Computed values

## GaAlN2 in Cm, neutral antisite Ga on the Al sublattice (GaAl) (site 3 of 3), 48 atoms per supercell, pure elements as reference
PBE results
defect formation enthalpy ΔH_f: 1.86 eV

## TaMo3Se8, neutral Se vacancy (site 2 of 4) in a sheet, 36-atom cell, from the pure elements
PBEsol results
defect formation enthalpy ΔH_f: 2.90 eV

## fcc Pt, neutral monovacancy (VPt), 27 atoms per supercell, pure elements as reference
GFN1-xTB (tight binding) results
defect formation enthalpy ΔH_f: -0.32 eV
measured: Pt (Fm-3m): vacancy formation energy 1.4 eV (quenched-in resistivity)

## Ga4P3As in Amm2, neutral antisite Ga on the P sublattice (GaP) (site 1 of 2), 32 atoms per supercell, pure elements as reference
PBEsol results
remark: doubtful: it includes the strain energy of another functional's geometry
defect formation enthalpy ΔH_f: 2.25 eV

## ZrTa4C5 in C2/m, neutral C-site vacancy (VC) (next to 5 Ta and 1 Zr), 30 atoms per supercell, pure elements as reference
r²SCAN results
defect formation enthalpy ΔH_f: 0.86 eV

## TiCrC2 in R-3m, neutral Ti-site vacancy (VTi), 28 atoms per supercell, pure elements as reference
r2SCAN+rVV10 results
defect formation enthalpy ΔH_f: 5.56 eV

## RuNi in R-3m, neutral Ni-site vacancy (VNi), Ni-rich environment, 32 atoms per supercell
SevenNet-0 (machine-learned potential) results
defect formation enthalpy ΔH_f: 1.42 eV

## SnSiO4 in Cmmm, neutral Sn-site vacancy (VSn), 24 atoms per supercell, pure elements as reference
PBE results
defect formation enthalpy ΔH_f: 7.92 eV

## Mg10InAs in Amm2, neutral antisite As on the Mg sublattice (AsMg) (site 3 of 7), 36 atoms per supercell, pure elements as reference
r²SCAN results
remark: doubtful: it includes the strain energy of another functional's geometry
defect formation enthalpy ΔH_f: -0.74 eV

## K2Hg2BiSb in P-6m2, neutral Bi-site vacancy (VBi), 24 atoms per supercell, pure elements as reference
PBE+D4 results
remark: doubtful: it includes the strain energy of another functional's geometry
defect formation enthalpy ΔH_f: 0.65 eV

## C15 MgZn2 in Fd-3m, neutral Zn-site vacancy (VZn), Mg-rich environment, 24 atoms per supercell
PBE results
defect formation enthalpy ΔH_f: 0.27 eV

## Ga2TeSe in P-6m2, neutral antisite Ga on the Se sublattice (GaSe), 32 atoms per supercell, pure elements as reference
LDA results
remark: doubtful: it includes the strain energy of another functional's geometry
defect formation enthalpy ΔH_f: 2.36 eV